{"compound": "Ta", "space_group": "#229", "system": "Ti_Ta at the (112) CTB, with an in-plane translation away from the ideal structure", "method": "r2SCAN meta-GGA", "remark": "not checked against measurements", "ΔE_seg (site adjacent to the fault plane, nearest position, negative = segregation favored) [eV]": -0.111}
{"compound": "ZnO (hexagonal, P63mc) with 6.25% In occupancy on the Zn site (2.6×10²¹ cm⁻³)", "system": "non-SOC calculation, ordered array of neutral impurities, host at its undoped r2SCAN lattice constants", "method": "r2SCAN meta-GGA", "remark": "the same calculation in HSE06 missed its lab check", "calculated doping-induced change in the separation of the host-like conduction and valence band edges [eV]": -0.300}
{"compound": "aqueous conversion of [Si(C7H4O3)(OH)3]⁻ (trigonal bipyramidal, singlet, ligand bound by 1 carboxyl O and 1 phenolic O) to [Si(C7H5O3)(OH)4]⁻ (trigonal bipyramidal, singlet, ligand bound by 1 phenolic O, protonated at carboxyl O)", "system": "balanced by liquid water; ligand, in any protonation state: salicylate", "method": "ωB97M-V/SMD//B3LYP-D4 with no outer waters", "remark": "not checked against measurements", "Gibbs energy change under standard-state conditions at 25 °C [kJ mol⁻¹]": 32.0}
{"compound": "single gas-phase pair of neutral Be and Mg atoms", "system": "lowest of the calculated electronic states", "method": "scalar-relativistic r2SCAN", "E(next) − E(lowest) for the electron configurations found at R = 0.3 Å [eV]": 0.40, "E(next) − E(lowest) for the electron configurations found at R = 0.35 Å [eV]": 0.85, "E(next) − E(lowest) for the electron configurations found at R = 0.4 Å [eV]": 0.75, "E(next) − E(lowest) for the electron configurations found at R = 0.45 Å [eV]": 0.53, "E(next) − E(lowest) for the electron configurations found at R = 0.5 Å [eV]": 0.29, "E(next) − E(lowest) for the electron configurations found at R = 0.6 Å [eV]": 0.23}
{"compound": "reaction Ti(CH3)2Cp2* → Ti(CH3)Cp2* + CH3* on Si-terminated C54-TiSi2(111)", "method": "harmonic transition-state theory on r2SCAN+rVV10//rev-vdW-DF2", "remark": "the same calculation in rev-vdW-DF2 missed its lab check on barriers; the barrier may be too low, as DFT didn't follow the whole path", "decadic logarithm of the forward rate coefficient in s⁻¹ at 200 °C": 11.5, "decadic logarithm of the forward rate coefficient in s⁻¹ at 300 °C": 11.7, "decadic logarithm of the forward rate coefficient in s⁻¹ at 400 °C": 11.8, "log10 of the reverse rate coefficient in s⁻¹ per surface site at 300 °C, for unit coverages of the reacting species": 4.7, "log10 of the reaction probability per incident gas molecule at 300 °C": -0.2}
{"compound": "amorphous 5:1:3 indium-gallium-zinc oxide", "system": "Zn atom (bonded to 4 O; 3.72 Å from the defect) at interstitial H (charge -1; as H on metal; nearest metals In at 1.8 Å, Zn at 1.9 Å, In at 2.3 Å, Ga at 2.5 Å and Zn at 3.4 Å)", "method": "r2SCAN meta-GGA", "remark": "not checked against measurements; a learned potential made the glass; usually not the lowest form at this charge; without the cell's charged background, about 0.2 eV higher per unit of positive charge; with the core hole its sign may differ", "ΔEB(Zn 1s, initial state) with respect to the pristine-film Zn average [eV]": -0.11, "Zn 1s binding energy shift in the initial-state approximation, relative to the same atom without the defect [eV]": -0.20}
{"compound": "CaIrIn4", "space_group": "#51", "system": "structure optimized with r2SCAN, axes chosen so that a > c > b", "method": "DFT (PBEsol)", "(ρ₀λ)_a, constant mean free path [×10⁻¹⁶ Ω m²]": 36.5, "ρλ along the b axis at constant λ [×10⁻¹⁶ Ω m²]": 21.0, "(ρ₀λ)_c, constant mean free path [×10⁻¹⁶ Ω m²]": 37.1, "ρλ product (constant mean free path, from the direction-averaged conductivity) [×10⁻¹⁶ Ω m²]": 29.5}
{"compound": "NH2-terminated α-cristobalite SiO2(101) (4.9 NH2/nm²)", "system": "band of the Si-N stretch of NH2 bonded to Si (mixed with the motion of the slab's own bonds; 3 modes per cell) at the reacting site before the step N-H* + Hf(NEtMe)4 → N-Hf(NEtMe)3* + HNEtMe, cell area 1.6 nm²", "method": "r2SCAN+rVV10", "remark": "not checked against measurements; one of several forms of this termination", "surface-normal component of the infrared intensity per cell [km/mol]": 150}
{"compound": "polar orthorhombic (Pca21) ZrO2 with Mg on 3.12% of the cation sites and Mo on 3.12% of the cation sites", "system": "stress-free, one quasi-random Zr30MgMoO64 cell, single domain, axis 1 the long one and 3 along the polarization as counted from fluorite", "method": "DFT-LDA", "remark": "not checked against measurements", "C11 [GPa]": 379, "C22 [GPa]": 379, "C33 [GPa]": 363, "C23 [GPa]": 127, "C13 [GPa]": 118, "C12 [GPa]": 154}
{"compound": "gas-phase reaction Cu(hfac) + H2O → Cu(OH) + Hhfac", "system": "hfac: hexafluoroacetylacetonato", "method": "CCSD(T)//PBE0-D3(BJ)", "remark": "not checked against measurements; a large T1 diagnostic", "enthalpy of reaction at 298 K [kJ mol⁻¹]": 150.4}
{"compound": "single B-for-Rh substitution 3.3 Å deep in Si-terminated RhSi(011) (MnP prototype)", "system": "b < a < c setting, B relaxes off-site", "method": "rev-vdW-DF2", "height of B relative to the top atomic plane of the clean surface [angstrom]": -2.60, "deviation of the boron atom from the regular lattice position [angstrom]": 1.50, "B–Si NN distance [angstrom]": 2.08, "B–Rh NN distance [angstrom]": 2.09, "q_Bader(B) [e]": -0.75, "maximum displacement of the host atoms [angstrom]": 0.29}
{"compound": "gas-phase dissociative electron attachment e⁻ + SiH2(nBu) → SiH2⁻ + nBu", "method": "CCSD(T)//ωB97X-D3(BJ)", "remark": "not checked against measurements", "0 K thermochemical threshold energy [eV]": 1.52}
{"compound": "Hf substituting for one Cu atom at a depth of 1.0 Å in Al-terminated θ-CuAl2(001)", "method": "r2SCAN+rVV10 on rescaled rev-vdW-DF2 geometries", "remark": "the same calculation in rev-vdW-DF2 missed its lab check on pure metals; a whole plane shifted sideways, so it may depend on the slab's size; reference state: a host atom moved far off its site; reference state: metastable, as a structure with a displaced host atom lies lower", "segregation energy relative to the equivalent site 3.5 Å below the surface (negative if this site is favored) [eV]": -1.03}
{"compound": "low-density a-InGaZnO4 (ρ = 5.24 g/cm³)", "system": "O atom (neighbours Ga at 1.93 Å (which has 4 O), In at 2.20 Å (5 O), In at 2.26 Å (5 O), In at 2.28 Å (5 O); 2.64 Å from the defect) at an O vacancy holding one H (charge -1; as H on metal; the missing O was bonded to 2 In and 1 Ga; nearest metals Ga at 1.8 Å, In at 2.2 Å, In at 2.5 Å, Ga at 3.2 Å and In at 3.5 Å)", "method": "r2SCAN meta-GGA", "remark": "not checked against measurements; a learned potential made the glass; metals trap two of the electrons, and in HSE06 such forms are almost never as stable as charge +1; includes a lasting rearrangement of the glass; without the cell's charged background, about 0.2 eV higher per unit of positive charge; with the core hole its sign may differ", "ΔEB(O 1s, initial state) with respect to the pristine-film O average [eV]": 0.74, "O 1s binding energy shift in the initial-state approximation, relative to the same atom without the defect [eV]": 0.62}
{"compound": "a-HfO2 with an OH site density of 6.7 sites/nm²", "system": "reaction O-H* + ZrCp(NMe2)3 → O-Zr(C5H5)(NMe2)2* + HNMe2 (ZrCp(NMe2)3 = (cyclopentadienyl)tris(dimethylamido)zirconium), surface cell area 1.19 nm², p = 10 Pa", "method": "transition-state theory on optB88-vdW//r2SCAN+rVV10", "remark": "r2SCAN+rVV10 missed its lab check on sticking probabilities; an upper limit; no saddle was found; one patch of a glass that a learned potential made", "log10 of the probability of reaction per gas-surface collision at 250 °C": 0.0}
{"compound": "oxygen vacancy near the Al2O3/Al0.25Ga0.75N(0001) interface", "system": "0.8 Å inside the a-Al2O3 layer, measured from interface 1 with the Ga-face (0001) of Al0.25Ga0.75N", "method": "TASK", "remark": "one site in one model; shallow levels aren't counted; a nearby site is lower; a lower state of another sort isn't counted; a lower structure may be missing", "energetically favoured charge state with EF at the top of the Al0.25Ga0.75N valence band [e]": 2, "thermodynamically stable charge state at EF = E_CBM in Al0.25Ga0.75N [e]": 0.00}
{"compound": "reaction of Al(CH3CH(CH2)CH3)2* with TiBr4* to form Al(CH3CH(CH2)CH3)2Br* and TiBr3* on Al-terminated Al3Ti(110)", "method": "rev-vdW-DF2", "remark": "the program warned about an electronic state; close to its periodic image, so may depend on the cell's size; further bonds break past the saddle", "titanium-bromine distance in the activated complex (bond being broken) [angstrom]": 3.68, "forming Al-Br bond distance at the TS [angstrom]": 2.68, "abs(ν_imag) at the TS, rigid slab [cm-1]": 29, "net charge on the adsorbate at the saddle point (Bader partitioning) [e]": -1.59, "zero-point energy correction to the forward activation energy [eV]": -0.01}
{"compound": "Mo(110) with one threefold-site O atom per two top-layer Mo atoms (2×1 periodicity)", "system": "Al atom (in C4H10AlO; bonded to O and C, and to 2 O of the surface) of reacted AlMe2(OiPr) (split into C4H10AlO (on Mo and O) and CH3 (on Mo)), at a coverage of 0.89/nm²", "method": "r2SCAN ΔSCF on r2SCAN+rVV10 geometries", "remark": "not checked against measurements; other products may be lower", "core-level Al 2p3/2 binding-energy shift (relative to Al bonded to O and 2 C in gaseous AlMe2(OiPr), after adding the adsorbate-free surface's work function) [eV]": -0.25, "initial-state part of the Al 2p3/2 shift (relative to Al bonded to O and 2 C in gaseous AlMe2(OiPr), after adding the adsorbate-free surface's work function) [eV]": 1.79, "final-state (screening) part of the Al 2p3/2 shift (relative to Al bonded to O and 2 C in gaseous AlMe2(OiPr), after adding the adsorbate-free surface's work function) [eV]": -2.04}
{"compound": "one Sr atom on free-standing monolayer 1H-MoS2 with a vacancy of one Mo and three of its S neighbours (cut from the upper face)", "method": "rev-vdW-DF2 on r2SCAN+rVV10 geometries", "remark": "not checked against measurements; leaving the opening costs more", "activation energy for passing through the sheet from above, starting from the landing site [eV]": 2.04, "Ea for penetration of the sheet from below, from the landing site [eV]": 2.11}
{"compound": "amorphous 1:3:6 indium-gallium-zinc oxide", "system": "O atom (neighbours Ga at 1.93 Å (which has 4 O), Zn at 2.00 Å (4 O), Zn at 2.00 Å (4 O), In at 2.51 Å (5 O); 2.87 Å from the defect) at an O vacancy (charge +2; the missing O was bonded to 1 In and 2 Zn; nearest metals In at 2.3 Å, Zn at 2.6 Å, Zn at 2.9 Å, Zn at 2.9 Å and Zn at 3.1 Å), 1 eV smearing, energy calibration from the experimental ZnO peak position", "method": "LAK with a full core hole on r2SCAN geometries", "remark": "such values missed their lab check; a learned potential made the glass", "E_onset (O K-edge, σ = 0.25 Mb) [eV]": 531.69, "O K-edge absorption centroid position in the 528–548 eV window [eV]": 538.09, "photon energy of the 1st of 2 absorption maxima at the oxygen K edge [eV]": 535.8, "O K-edge absorption peak energy (2nd of 2 peaks) [eV]": 541.4}
{"compound": "O interstitial in amorphous In-Zn-O (In:Zn = 5:1)", "system": "at a site where it rests at charge 0 as a peroxide ion, with O bonded to Zn at 2.05 Å, In at 2.30 Å, In at 2.37 Å, and O bonded to In at 2.12 Å, In at 2.23 Å, In at 2.39 Å, Fermi level at the conduction band minimum, against ½O2", "method": "r2SCAN meta-GGA", "remark": "a learned potential made the glass; not checked against measurements, and a related check on crystals missed; one site in one model; in a larger cell the conduction band may take its electrons", "energy of formation for charge state -2 [eV]": 0.25}
{"compound": "Zr2InC MAX phase", "system": "DFT-r2SCAN optimised crystal structure", "method": "r2SCAN+SOC + Boltzmann transport with a constant mean free path", "remark": "not checked against measurements", "orbital MR (B ⊥ I, Bλ = 100 T nm, three-axis average) [%]": 2.5, "orbital MR (B ⊥ I, Bλ = 1000 T nm, three-axis average) [%]": 86, "ordinary (orbital) longitudinal magnetoresistance averaged over three axes at a field–mean-free-path product of 100 T nm [%]": 0.27, "ordinary (orbital) longitudinal magnetoresistance averaged over three axes at a field–mean-free-path product of 1000 T nm [%]": 4.9}
{"compound": "HfSiO4", "space_group": "I41/amd", "system": "N on O's site, charge 0, spin 1/2, about Cs symmetry, nucleus: O with 1 Si at 1.62 Å and 2 Hf at 2.11 to 2.26 Å, 2.81 Å from the atom with the most spin, mean of 2 alike", "method": "DD-PBE0 on HSE06 geometries", "isotropic hyperfine interaction with the oxygen-17 nucleus [MHz]": -2.31, "b(¹⁷O) in A∥ = a + 2b [MHz]": -2.61, "net spin within the atom's Voronoi cell [electrons]": 0.013}
{"compound": "HfAl2O5 (amorphous)", "system": "reaction Hf-O + H2O → Hf-OH + H-O of one molecule with one Hf-O bond, one typical site: 2 Å bond, attacked Hf with 7 O neighbors, leaving O with 1 Al and 2 Hf neighbors, angles to the bond 103° and 121°", "method": "r2SCAN+rVV10", "remark": "this method missed its lab check on reaction energies; a learned potential made the glass; other bonds change too; the search is unsure in glasses with a metal; the attacked bond doesn't fully break", "Gibbs free energy of reaction at 25 °C with each gas at 1 bar [eV]": 0.61, "Gibbs free energy of reaction at 400 °C with each gas at 1 bar [eV]": 1.27, "Gibbs free energy of reaction at 900 °C with each gas at 1 bar [eV]": 2.12}